DFT results

formula	symmetry	case	functional	remark	result
As₂BaGa₂	P2₁/c	-3% equibiaxial strain in (010)	PET-OMAD-S (machine-learned potential)	-	energy relative to the unstrained cell 12.30 meV/atom; mean in-plane stress, positive in tension -2.685 GPa
AlAsGa₅P₅	Cm	-1% equibiaxial strain in (001)	MACE-MPA-0 (machine-learned potential)	-	energy relative to the unstrained cell 1.639 meV/atom; mean in-plane stress, positive in tension -1.266 GPa
antifluorite disodium oxide	-	ε_biax = +2.4% in the (110) plane, all other strains zero	PET-OMat-S (machine-learned potential)	-	energy relative to the unstrained cell 5.265 meV/atom; mean in-plane stress, positive in tension 2.256 GPa
wurtzite aluminium nitride	P6₃mc	+2.4% equibiaxial strain in (0001)	GGA-PBEsol	-	energy relative to the unstrained cell 15.90 meV/atom; mean in-plane stress, positive in tension 9.754 GPa
SrInGe	Pnma	+3% uniaxial strain along [100], other dimensions held	MACE-MPA-0 (machine-learned potential)	-	energy relative to the unstrained cell 4.427 meV/atom; uniaxial stress, positive in tension 1.640 GPa
AlB₂N₂P	Imm2	-3.6% equibiaxial strain in (001)	SevenNet-l3i5 (machine-learned potential)	doubtful: it relaxed to a cell whose proportions differ from the given one's by over 8%	energy relative to the unstrained cell 22.28 meV/atom; mean in-plane stress, positive in tension -7.344 GPa
Bi₂O₆Sr	P3̄1m	ε = +3% along [0001], all other strain components zero	BLYP	-	energy relative to the unstrained cell 3.325 meV/atom; uniaxial stress, positive in tension 2.004 GPa
HfWN2	P-3m1	-0.5% biaxial strain in the (10-10) plane	SevenNet-l3i5 (machine-learned potential)	-	energy relative to the unstrained cell 0.881 meV/atom; mean in-plane stress, positive in tension -2.433 GPa
GeHf₂O₈Si	Cmm2	+3.6% [001]/[100] shear strain	PET-OMat-S (machine-learned potential)	-	energy relative to the unstrained cell 4.890 meV/atom; shear stress 4.055 GPa
Fe2CoNi	P4/mmm	+0.5% biaxial strain in the (100) plane	MEAM (force field)	-	energy relative to the unstrained cell 0.129 meV/atom; mean in-plane stress, positive in tension 0.365 GPa
lithiophilite (LMP)	-	[001] axis strained uniaxially by +3%	PET-OMat-S (machine-learned potential)	not the ground state	energy relative to the unstrained cell 4.116 meV/atom; uniaxial stress, positive in tension 3.900 GPa
ordered GaTe₀.₅S₀.₅	P6̄m2	-1.5% equibiaxial strain in (0001)	PBE+D3(BJ)	-	energy relative to the unstrained cell 4.048 meV/atom; mean in-plane stress, positive in tension -1.617 GPa